DFT results

Formula  Case  Theory  Remark  Br-Si distance at the transition state (a bond that the reaction forms) [Å]  H-F distance at the transition state (a bond that the reaction forms) [Å]  H-Br distance at the transition state (a bond that the reaction breaks) [Å]  F-Si distance at the transition state (a bond that the reaction breaks) [Å]  Lower bound on the transition state's imaginary frequency [cm-1]
amorphous SiO$_2$ (4.1 F nm⁻²)  ligand transfer F* + HBr → Br* + HF, which hands Br to a top Si atom (originally bonded to 3 O and 1 F), 1.45 nm² supercell  r2SCAN+rVV10  one patch of a glass that a learned potential made; the surface is metastable, as it has a lower form  2.57  1.08  1.76  1.85  259